rev-vdW-DF2 predicts that SiSSe (Cmmm) has a volume per atom of 24.6 Å³ per atom.